DFT results

We ran rSCAN on Ga2AlAsTeS2 [Cm] (remark: doubtful: it includes the strain energy of another functional's geometry) and found that its ΔH_mix relative to Ga2AlAsTe3 (Cm) and Ga2AlAsS3 (Cm) is 46.41 meV per atom.